Computed values

r2SCAN+rVV10 predicts that K2LaCo4Ge4 (space group I4/mmm, tetragonal) has a density of 5.63 g/cm³, a cohesive energy of 4.09 eV/atom and a states at Fermi level of 0.385 per eV per atom.

r2SCAN+rVV10 predicts that CdSb2O6 (space group P2, monoclinic) has a bulk modulus of 172 GPa.